Calculated properties

Q: What does PET-OMAD-S+D3(BJ) (machine-learned potential) give for tetragonal BiFS (P4/nmm)?
A: The bulk modulus K is 107 GPa.

Task: estimate the SevenNet-0 (machine-learned potential) result for tetragonal Co4GeLa2Sb3 (P-4m2).
Answer: lowest optical-branch frequency at the BZ center (negative for an imaginary mode) 47.49 cm⁻¹

Q: What does LDA (VWN) give for cubic AsPtTb (F-43m)?
A: The net magnetization is 2.00 μB per atom.

Q: What does DFT (r2SCAN) give for hexagonal B3ReU (P6_3/mmc) (+1.6% axial strain in the [11-20] direction)?
A: The average lateral strain is -0.299 %.

Q: What does DFT-PBEsol give for orthorhombic Cu3Mo4 (Fmmm)?
A: The Debye temperature (elastic) is 320.1 K.

Task: estimate the HSE06+D3(BJ) result for orthorhombic F3PS (Pnma).
Answer: calculated bandgap energy 4.30 eV

Q: What does DFT (r2SCAN) give for orthorhombic CdHgSe5Zn3 (Imm2) (under biaxial strain of +1% in the (001) plane)?
A: The volume is 25.4 Å³ per atom.

Q: What does vdW-DF-cx give for tetragonal Ag2CuSe4Si (I-42m)?
A: The formation energy is -0.15 eV atom⁻¹.